Th3PbC (space group Pm-3m, No. 221), wavelength: 450, thickness: 10
functional: DFT-PBEsol
minimum plasma energy over polarizations: 4.62 eV
reflectance R at λ = 450 nm: 55 %
quasi-static Q_LSPR (−ε_1/ε_2) at 450 nm: 0.18
L* colour parameter: 80
a* (+ red, − green): 2
b* color value (+ yellow, − blue): 3

Ca2MgCuSb4 (space group P-4m2, No. 115), wavelength: 633, thickness: 10
functional: DFT-PBEsol
minimum plasma energy over polarizations: 1.49 eV
median-to-maximum ratio of the plasma frequencies along the three principal axes: 1
reflectance R at λ = 633 nm: 40 %
quasi-static Q_LSPR (−ε_1/ε_2) at 633 nm: 0.00
L* colour parameter: 66
a* (+ red, − green): 9

LiCaCd (space group Pnma, No. 62), wavelength: 350, thickness: 10
functional: DFT-PBEsol
minimum plasma energy over polarizations: 3.62 eV
median-to-maximum ratio of the plasma frequencies along the three principal axes: 0.90
reflectance R at λ = 350 nm: 28 %
quasi-static Q_LSPR (−ε_1/ε_2) at 350 nm: 0.14
L* colour parameter: 92
a* (+ red, − green): -1

SrY3Te4 (space group Pm-3m, No. 221)
functional: DFT (r2SCAN)
minimum plasma energy over polarizations: 4.81 eV
total solar absorptance of a smooth, flat surface: 50 %
quasi-static Q_LSPR (−ε_1/ε_2) at 633 nm: 0.28
reflectance R at λ = 633 nm: 26 %